{"compound": "amorphous SiO2-Al2O3-Y2O3 (23.4 mol% Al2O3 and 18.4 mol% Y2O3, balance SiO2)", "method": "a learned potential", "density [g/cc]": 3.272, "number of atoms per unit volume [atoms/nm³]": 75.279, "cation coordination number (average)": 4.775}
{"compound": "amorphous Si0.7Al0.22Ba0.08O0.83N0.65", "method": "r²SCAN+rVV10", "remark": "a learned potential made the glass", "density [g/cc]": 3.175, "Young's modulus of elasticity [GPa]": 145.367, "avg. CN of cations": 4.388, "avg. bond length [Å]": 1.910, "formation energy per atom (E_form) [eV/atom]": -2.163}
{"compound": "amorphous Se30As29Sb22Te19", "method": "r²SCAN+rVV10", "remark": "a learned potential made the glass", "density [g/cc]": 5.21}
{"compound": "amorphous Al64B20Ti16 oxide", "method": "r²SCAN+rVV10", "remark": "a learned potential made the glass", "density [g/cc]": 3.120, "Young's modulus of elasticity [GPa]": 137.475, "avg. CN of cations": 4.539, "avg. bond length [Å]": 1.781, "formation energy per atom (E_form) [eV/atom]": -3.089}
{"compound": "amorphous La2O3-doped SiO2 (3.6 mol% La2O3)", "method": "r²SCAN+rVV10", "remark": "a learned potential made the glass", "density [g/cc]": 2.483, "Young's modulus of elasticity [GPa]": 65.505, "avg. CN of cations": 4.104, "avg. bond length [Å]": 1.695, "formation energy per atom (E_form) [eV/atom]": -3.018}
{"compound": "amorphous In55Hf29Sn16 oxide", "method": "r²SCAN+rVV10", "remark": "a learned potential made the glass", "density [g/cc]": 7.594, "Young's modulus of elasticity [GPa]": 124.400, "avg. CN of cations": 5.904, "avg. bond length [Å]": 2.126, "formation energy per atom (E_form) [eV/atom]": -2.382}
{"compound": "amorphous Cu22.5Nb22.5Ti22.5Zr22.5Co10", "method": "r2SCAN", "remark": "a learned potential made the glass", "density [g/cc]": 7.15}
{"compound": "amorphous Fe71Ni18Ta11", "method": "r2SCAN", "remark": "a learned potential made the glass", "density [g/cc]": 9.364, "mean coordination number (MCN)": 12.697, "avg. bond length [Å]": 2.616, "formation energy per atom (E_form) [eV/atom]": 0.082}
{"compound": "amorphous S83Ge17", "method": "r²SCAN+rVV10", "remark": "a learned potential made the glass", "density [g/cc]": 2.34}
{"compound": "amorphous HfO2-ZrO2-Ta2O5 (41.4 mol% ZrO2 and 14.9 mol% Ta2O5, balance HfO2)", "method": "r²SCAN+rVV10", "remark": "a learned potential made the glass", "density [g/cc]": 7.752, "Young's modulus of elasticity [GPa]": 127.391, "avg. CN of cations": 6.335, "avg. bond length [Å]": 2.086, "formation energy per atom (E_form) [eV/atom]": -3.505}
{"compound": "amorphous Ta2O5-doped TiO2 (7.5 mol% Ta2O5)", "method": "r²SCAN+rVV10", "remark": "a learned potential made the glass", "density [g/cc]": 4.62}
{"compound": "amorphous Fe77B14Ni9", "method": "r2SCAN", "remark": "a learned potential made the glass", "density [g/cc]": 7.551, "mean coordination number (MCN)": 12.365, "avg. bond length [Å]": 2.502, "formation energy per atom (E_form) [eV/atom]": 0.053}